1. MoWS2Te2 [R3m]: HSE06+D3(BJ) theoretical minimum direct energy gap 1.725 eV
2. Sc2PtCu2 [I4/mmm]: SOGGA N(E) within ~0.2 eV of E_F 0.387 states/eV per atom
3. Cu4Ni [P4_2/m]: r²SCAN unit cell dimension a 5.656 angstrom, c-axis lattice parameter 7.013 angstrom, ρ 9.264 g/cm^3, average nearest-neighbor distance ⟨d_NN⟩ 2.493 angstrom, distance from nickel to the closest atom in its first coordination shell 2.491 angstrom, distance from nickel to the furthest atom in its first coordination sphere 2.529 angstrom
4. Co2PtAl4 [Imm2]: r²SCAN V/N 13.2 Å³/atom